Computed values

formula	space group	case	functional	remark	surface energy [J m-2]
Sn₂InCl₅	I4/mcm, no. 140	(110) surface	r²SCAN+rVV10	-	0.2
In₂KO₃	I4/mmm, no. 139	(001) surface	r2SCAN	-	0.3
Si₁₆BC₁₄N	Pmm2, no. 25	(010) surface	r2SCAN	may be polar	2.8
calcium metagermanate perovskite	Pnma, no. 62	(021) surface	r2SCAN	-	1.3